Formula	Symmetry	System	Functional	Remark	Result
hexagonal Nb₂Mn₃Co	P6₃/mmc	-	r²SCAN	-	net magnetic moment μ 0.0 μB/atom
triclinic Ag₁₂Zn₁₂In₁₁IrSe₃₆	P1	-	r2SCAN+rVV10	-	volume 26 Å³/atom
orthorhombic CoSn₄	Ccce	-	r²SCAN	the magnetic order is undecided	net magnetic moment μ 0.0 μB/atom
tetragonal TaGa	P4/mmm	(101) surface plane	r²SCAN	-	work function Φ 4.7 eV
Cu3SbS4	P-43m	(110) surface, slab: large	BEEF-vdW, on RPBE's structures	-	energy of adsorption E_ad of hydrogen at the BEEF-vdW level -0.50 eV
tetragonal cadmium telluromolybdate	P4̄2₁m	-	r2SCAN+rVV10	-	net magnetic moment μ 0.0 μB/atom
orthorhombic K₂MgTe₂	Ibam	-	r2SCAN+rVV10	-	energy gain upon hole self-trapping 0.15 eV; STH level depth 0.63 eV
orthorhombic Mg₂ZnSeS₂	Cmc2₁	-	G₀W₀@r2SCAN	-	computed E_g^G₀W₀ 4.62 eV